Computed values

## reaction AlH* → Al* + H* on Al-terminated θ-CuAl2(001)
rev-vdW-DF2 results
dTS(Al-H), breaking bond: 2.84 Å
magnitude of the TS imaginary frequency with the slab atoms held fixed: 295 cm^-1
net atomic Bader charges summed over the adsorbate in the transition state: -0.58 e
ZPE correction to Ea,fwd: -0.06 eV

## *AlH2(CH3O) → *AlH(CH3O) + *H on Al3Ta(110) (Al-terminated)
rev-vdW-DF2 results
dTS(Al-H), breaking bond: 2.62 Å
magnitude of the TS imaginary frequency with the slab atoms held fixed: 387 cm^-1
net atomic Bader charges summed over the adsorbate in the transition state: -0.99 e
ZPE correction to Ea,fwd: -0.06 eV

## elementary step AlH2* → AlH* + H* at the Al/Sc-terminated (111) surface of Al3Sc
rev-vdW-DF2 results
dTS(Al-H), breaking bond: 2.32 Å
magnitude of the TS imaginary frequency with the slab atoms held fixed: 480 cm^-1
ZPE correction to Ea,fwd: -0.06 eV

## AlH* dissociation to Al* and H* on the Cu(111) surface
rev-vdW-DF2 results
dTS(Al-H), breaking bond: 1.94 Å
magnitude of the TS imaginary frequency with the slab atoms held fixed: 265 cm^-1
net atomic Bader charges summed over the adsorbate in the transition state: 0.52 e
ZPE correction to Ea,fwd: -0.05 eV

## elementary step AlH(CH3)F* → Al(CH3)F* + H* at the Al/Rh-terminated (110) surface of RhAl
rev-vdW-DF2 results
dTS(Al-H), breaking bond: 2.68 Å
magnitude of the TS imaginary frequency with the slab atoms held fixed: 278 cm^-1
net atomic Bader charges summed over the adsorbate in the transition state: 0.12 e
ZPE correction to Ea,fwd: -0.05 eV

## the reaction AlH3Cl* + TiCl3* → TiHCl3* + AlH2Cl* on Al-terminated Al3Ti(110)
rev-vdW-DF2 results
remark: the saddle is only one stage's, and another may be higher; DFT didn't follow the whole path
dTS(Al-H), breaking bond: 1.63 Å
transition-state H–Ti distance for the bond being formed: 2.96 Å
magnitude of the TS imaginary frequency with the slab atoms held fixed: 98 cm^-1
net atomic Bader charges summed over the adsorbate in the transition state: -2.16 e
ZPE correction to Ea,fwd: -0.01 eV

## elementary step AlH(CH3)* → Al(CH3)* + H* at the Al/Ni-terminated (110) surface of NiAl
rev-vdW-DF2 results
dTS(Al-H), breaking bond: 2.51 Å
magnitude of the TS imaginary frequency with the slab atoms held fixed: 343 cm^-1
net atomic Bader charges summed over the adsorbate in the transition state: 0.52 e
ZPE correction to Ea,fwd: -0.05 eV

## elementary step AlHF2* → AlF2* + H* at the Al/Ir-terminated (110) surface of IrAl
rev-vdW-DF2 results
dTS(Al-H), breaking bond: 3.06 Å
magnitude of the TS imaginary frequency with the slab atoms held fixed: 86 cm^-1
net atomic Bader charges summed over the adsorbate in the transition state: 0.26 e
ZPE correction to Ea,fwd: -0.07 eV

## surface reaction AlH2_ads → AlH_ads + H_ads on single-crystal Rh(111)
rev-vdW-DF2 results
dTS(Al-H), breaking bond: 2.41 Å
magnitude of the TS imaginary frequency with the slab atoms held fixed: 348 cm^-1
net atomic Bader charges summed over the adsorbate in the transition state: 1.14 e
ZPE correction to Ea,fwd: -0.04 eV